Computed values

At the r2SCAN level, the (212) surface of BaNd2CuO5 [P4/mbm] (remark: may be polar) shows a surface energy of 1.24 J/m2.